monoclinic zirconium oxide [P2₁/c], Se_O, charge +3, spin 1/2, on the O site with 3 Zr at a mean 2.09 Å, about C1 symmetry, nucleus: O with 1 Se at 1.90 Å and 3 Zr at 2.23 to 2.26 Å, 1.9 Å from the atom with the most spin; PBEsol on HSE06 geometries (remark: this charge is never the stable one); isotropic part of the ¹⁷O hyperfine tensor -18.3 MHz; ¹⁷O dipolar hyperfine coupling T (A∥ = a_iso + 2T) -13.5 MHz; ¹⁷O C_Q -5.65 MHz; ∫(ρ↑ − ρ↓) dV over the atom's Voronoi cell 0.081 electrons
monoclinic hafnium dioxide [P2₁/c], Si_Hf-Y_Hf complex, charge 0, spin 1/2, about C1 symmetry, nucleus: O with 3 Hf at 2.12 to 2.16 Å and 1 O at 2.13 Å, with the most spin; HSE06 (remark: a lower, rearranged state exists); isotropic part of the ¹⁷O hyperfine tensor -76.2 MHz; ¹⁷O dipolar hyperfine coupling T (A∥ = a_iso + 2T) -82.2 MHz; ¹⁷O C_Q -7.08 MHz; EFG asymmetry parameter η 0.20; ∫(ρ↑ − ρ↓) dV over the atom's Voronoi cell 0.500 electrons; l = 0 projected spin population in the atom's PAW sphere 0.013 electrons
theta-aluminium oxide, Hf_Al-Si_Al complex, charge +1, spin 1/2, on the Al site with 4 O at a mean 1.77 Å and the Al site with 6 O at a mean 1.93 Å, about Cs symmetry, nucleus: O with 3 Al at 1.78 to 1.84 Å, 3.14 Å from the atom with the most spin; r2SCAN on HSE06 geometries (remark: this charge is never the stable one; in a test radical the isotropic part was over 25% off the all-electron value); isotropic part of the ¹⁷O hyperfine tensor -107 MHz; ¹⁷O dipolar hyperfine coupling T (A∥ = a_iso + 2T) -10.2 MHz